Li2MgSi [P-43m], interstitial Si, in the growth that favours it most
functional: r2SCAN with HSE06 band edges
remark: further charges may be stable
formation energy in the +2 charge state with the Fermi level at the valence band maximum: 3.15 eV
formation energy in the +1 charge state with the Fermi level at the valence band maximum: 2.96 eV
formation energy in the 0 charge state with the Fermi level at the valence band maximum: 3.08 eV

Ag3InGa2Se6 [I-4], (110) surface, ending in 3 Se over Ag3In2Ga, from the bulk band edges
functional: r2SCAN+rVV10
E<sub>vac</sub> − E<sub>CBM</sub>: 5.0 eV